Calculated properties

- B diffusion along the Σ19 (116)[1-10] symmetric tilt grain boundary in bcc Mo: DFT (r2SCAN) (remark: this method missed its lab check) migration barrier of the interstitial B (along [1-10]) 1.37 eV